formula & symmetry & case & method & remark & result \\
\hline
InAl3P4 & P-43m & K on In's site, an ordered alloy & r2SCAN & - & potassium Bader net charge at a total defect charge of +3 0.79 e; potassium Bader net charge at a total defect charge of 0 0.73 e; potassium Bader net charge at a total defect charge of -2 0.71 e \\
Al7BN8 & Cm & interstitial K, an ordered alloy & r2SCAN & the guest may have taken a host atom's site; this charge state isn't settled; may be far off, from a poor partition & potassium Bader net charge at a total defect charge of -1 0.68 e; potassium Bader net charge at a total defect charge of -3 0.68 e \\
Al$_8$SbAs$_7$ & F$\bar{4}$3m & $\mathrm{K_{i}}$ defect, alloy with ordered site occupancies & r2SCAN & - & potassium Bader net charge at a total defect charge of +1 0.59 e \\